First-principles data

- distorted cubic TaN(100) without adsorbates, F atom (bonded to Si) of intact adsorbed SiF4, coverage 0.65 × 10¹⁴ cm⁻²: r²SCAN+rVV10 (remark: the thin slab distorts; the surface is metastable, as it has a lower form; partly dissociated, with a bond stretched by over 18%) bond length F-Si 1.60 Å, height above the adsorbate-free surface's top heavy atom 3.1 Å
- 4H-SiC (P6_3mc, hexagonal), F–Sc defect pair (F_C–Sc_Si), 4H host, C1-symmetric defect of net charge +2: PBEsol at r²SCAN's lattice bond length F-Si (the shortest at the defect) 1.954 Å
- fluorinated (-111) face of monoclinic-phase HfO2 carrying 18.3 fluorine atoms per square nanometer, F atom (bonded to Si; one of 3 alike) of intact adsorbed SiF4, coverage 0.76 × 10¹⁴ cm⁻²: r²SCAN+rVV10 (remark: the surface is metastable, as it has a lower form) bond length F-Si 1.55 Å, height above the adsorbate-free surface's top heavy atom 2.2 Å